Calculated properties

compound & symmetry & functional & static dielectric constant for point-charge screening \\
\hline
AlSbTeZn & Pmn2$_{1}$ & DFT (r2SCAN) & 11.2 \\
titanium(IV) oxide (TiO$_{2}$) & Pbcn & DFT (r2SCAN) & 242.0 \\
Pb2O3 & R3c & r²SCAN+rVV10 & 38.6 \\
AsGeHgMgP$_{3}$Si & P1 & DFT (r2SCAN) & 13.9 \\
Bi$_{2}$CaS$_{4}$ & R$\bar{3}$m & r²SCAN+rVV10 & 28.4 \\
Lu$_{2}$NaO$_{4}$Rb & P6$_{3}$/mmc & DFT (r2SCAN) & 13.3 \\
LiCa6Mg4ScS12 & C2 & r²SCAN+rVV10 & 13.0 \\
LiZr2N3 & C2/m & DFT (r2SCAN) & 116.7 \\
As$_{2}$S$_{2}$SiZn$_{3}$ & P$\bar{4}$m2 & DFT (r2SCAN) & 10.5 \\
AlS$_{2}$Tl & C2/c & DFT (r2SCAN) & 28.9 \\
CaLu$_{2}$S$_{5}$SeZr & Cm & r²SCAN+rVV10 & 14.9 \\
Ge$_{3}$SSe$_{2}$ & P3m1 & r²SCAN+rVV10 & 54.3 \\